Calculated properties

crystal  symmetry  system  method  remark  result
orthorhombic BiCu$_3$Se$_4$  Pmn2$_1$  (010)-oriented surface, 13.7 Å film  LDA  -  DOS near E$_F$ (about ±0.2 eV) 0.733 states/eV per atom
Ta4Mo  I4/mmm  (001) surface, 8.2 Å film  r2SCAN+SOC  -  DOS near E$_F$ (about ±0.2 eV) 0.920 states/eV per atom
rhombohedral Sn$_4$NiPd$_2$  R-3m  (10-11)-oriented surface, 14.4 Å film  LDA  -  DOS near E$_F$ (about ±0.2 eV) 0.470 states/eV per atom
cubic GaPtGe  F-43m  (110)-oriented surface, 8.4 Å film  v2-sregTM  doubtful  DOS near E$_F$ (about ±0.2 eV) 0.509 states/eV per atom
tetragonal RuW$_8$  I4/mmm  -  LDA  -  DOS near E$_F$ (about ±0.2 eV) 0.824 states/eV per atom
MgHf2Zr  P4mm  -  SCAN+rVV10  -  DOS near E$_F$ (about ±0.2 eV) 0.915 states/eV per atom; mean Fermi velocity ⟨v$_F$⟩ 2.876 10⁵ m/s
orthorhombic BiAu$_2$Sr$_2$  Cmmm  (110)-oriented surface, 9.0 Å film  r²SCAN  -  DOS near E$_F$ (about ±0.2 eV) 0.296 states/eV per atom
trigonal In$_3$PAs$_2$  P-3m1  (10-10)-oriented surface, 6.8 Å film  MS-B86bl  doubtful  DOS near E$_F$ (about ±0.2 eV) 0.309 states/eV per atom
tetragonal Mo$_4$Ta$_5$Hf  P4/mmm  (110)-oriented surface, 4.5 Å film  HSE12  doubtful  DOS near E$_F$ (about ±0.2 eV) 0.789 states/eV per atom
tetragonal Ru$_2$YbGe$_2$  I4/mmm  (100)-oriented surface, 10.5 Å film  r2SCAN+SOC  doubtful: the average over energy may be far from the value at the Fermi level itself, and can even change the other way  DOS near E$_F$ (about ±0.2 eV) 2.757 states/eV per atom
orthorhombic MoTaSe$_4$  Pmma  two-dimensional crystal, 1 layer  r2SCAN+D3(BJ)  -  DOS near E$_F$ (about ±0.2 eV) 0.524 states/eV per atom
orthorhombic MoV$_3$  Immm  -  GGA-PBEsol  -  DOS near E$_F$ (about ±0.2 eV) 1.276 states/eV per atom; mean Fermi velocity ⟨v$_F$⟩ 3.424 10⁵ m/s; G$_{VRH}$ 42.99 GPa; Young's modulus E in the Hill approximation 121.0 GPa; Poisson's ratio from the Hill-averaged bulk and shear moduli 0.407; v$_L$ (polycrystal) 5.978 km s⁻¹
AlCo$_2$Si  -  slab cut parallel to the (110) plane, about 8 Å thick (on the ordered crystal's own axes)  GAM  doubtful: a missing or small moment may come from starting with too little spin, or none  DOS near E$_F$ (about ±0.2 eV) 0.911 states/eV per atom
orthorhombic CoY$_3$  Pnma  (100)-oriented surface, 10.3 Å film  GGA-PBEsol  -  DOS near E$_F$ (about ±0.2 eV) 1.150 states/eV per atom
hexagonal Sn$_2$In$_3$RhSc$_3$  P-62m  -  GGA-PBEsol  -  DOS near E$_F$ (about ±0.2 eV) 0.366 states/eV per atom; G$_{VRH}$ 44.31 GPa; Young's modulus E in the Hill approximation 113.2 GPa; stiffness matrix element C11 139.7 GPa; stiffness matrix element C12 61.35 GPa; stiffness matrix element C13 59.03 GPa
CuAg$_3$  -  slab cut parallel to the (110) plane, about 8 Å thick ({100} on the underlying cubic axes), with Au for the outermost Ag  HSE  doubtful  DOS near E$_F$ (about ±0.2 eV) 0.294 states/eV per atom
rhombohedral NiCaO$_3$  R-3c  (11-20)-oriented surface, 8.0 Å film  GGA-PBEsol  -  DOS near E$_F$ (about ±0.2 eV) 0.833 states/eV per atom
VWSn  I4/mmm  -  r²SCAN  -  DOS near E$_F$ (about ±0.2 eV) 0.882 states/eV per atom
LaScAl2  P4/mmm  (110) surface, 10.0 Å film  GGA-PBEsol  -  DOS near E$_F$ (about ±0.2 eV) 0.682 states/eV per atom
InCu$_5$Au$_6$  -  slab cut parallel to the (001) plane, about 13 Å thick ({110} on the underlying cubic axes), with Ag for the outermost Au  N12  -  DOS near E$_F$ (about ±0.2 eV) 0.267 states/eV per atom
hexagonal Ti$_4$SbN$_2$S  P-6m2  -  BLYP  -  DOS near E$_F$ (about ±0.2 eV) 0.500 states/eV per atom
tetragonal Ru$_2$MoTi$_3$  P4/mmm  (101)-oriented surface, 11.6 Å film  HSE  -  DOS near E$_F$ (about ±0.2 eV) 0.420 states/eV per atom
YSc2Ir3  P4/mmm  (101) surface, 12.3 Å film  r²SCAN  doubtful  DOS near E$_F$ (about ±0.2 eV) 0.456 states/eV per atom
orthorhombic Pd$_2$Mo  Cmcm  (100)-oriented surface, 12.3 Å film  r2SCAN+SOC  -  DOS near E$_F$ (about ±0.2 eV) 0.934 states/eV per atom
tetragonal GaIr$_2$LaGe  P4/nmm  (100)-oriented surface, 6.3 Å film  r²SCAN  -  DOS near E$_F$ (about ±0.2 eV) 0.514 states/eV per atom
monoclinic CuIr  C2/m  (010)-oriented surface, 8.0 Å film  r2SCAN+SOC  -  DOS near E$_F$ (about ±0.2 eV) 0.945 states/eV per atom
WTaC$_2$  -  slab cut parallel to the (11-20) plane, about 7 Å thick, with Ti for the outermost Ta  HSE  -  DOS near E$_F$ (about ±0.2 eV) 0.242 states/eV per atom; spin polarisation near the Fermi level 12.07 %; largest on-site spin moment 0.198 Bohr magnetons
TaRu2Ge  -  (100) film, about 8 Å thick (on the ordered crystal's own axes), with Fe for the outermost Ru  HSE12  -  DOS near E$_F$ (about ±0.2 eV) 0.349 states/eV per atom; spin polarisation near the Fermi level -4.14 %; largest on-site spin moment 2.953 Bohr magnetons
tetragonal Mg$_4$Sr  I4/m  (110)-oriented surface, 10.2 Å film  HISS  -  DOS near E$_F$ (about ±0.2 eV) 0.629 states/eV per atom
triclinic Al$_4$GaCu$_7$  P-1  (001)-oriented surface, 12.6 Å film  HISS  -  DOS near E$_F$ (about ±0.2 eV) 0.246 states/eV per atom
orthorhombic In$_4$AuPdSr$_2$  Amm2  (010)-oriented surface, 11.4 Å film  rev-vdW-DF2  doubtful  DOS near E$_F$ (about ±0.2 eV) 0.584 states/eV per atom
tetragonal TaSiP  P4/nmm  (100)-oriented surface, 8.5 Å film  r2SCAN+SOC  -  DOS near E$_F$ (about ±0.2 eV) 0.390 states/eV per atom